| compound | space group | system | functional | result |
|---|---|---|---|---|
| Tl2Ti2O7 | C2/m, #12 | in the In2Ti2O7 lattice | HSE06 | calculated E_g 3.47 eV |
| FeRh2In | P4/mmm, #123 | P4/mmm ordering, 33% unlike pairs | PBEsol | density of states within about 0.4 eV of the Fermi energy 0.826 states/eV per atom; spin polarisation in the vicinity of the Fermi level -64.43 %; largest single-site spin moment (m_max) 3.168 μB; magneto-crystalline anisotropy energy per atom (positive values indicate an easy axis) -0.156 meV per atom; MCA energy density (+ easy axis, − easy plane) -1.715 MJ/m³; orbital moment of the most magnetic element 0.052 μB |
| SrCu3O4 | Cmmm, #65 | - | PBEsol | formation enthalpy -1.15 eV/atom |
| Ga2Al3O8 | C2/m, #12 | -1% [100] uniaxial strain | r2SCAN | calculated E_g 0.00 eV |